Task: estimate the r2SCAN result for the point defect Ir$_{\mathrm{i}}$ in monoclinic hafnium(IV) oxide (N↑ − N↓ equivalent to 0 μB at q = +1 and 1 μB at q = 0) (remark: one charge is never the lowest (negative U); the host also self-traps holes; such values missed their lab check).
Answer: full width at half maximum of the emission band at 0 K for hole capture at charge 0 0.51 eV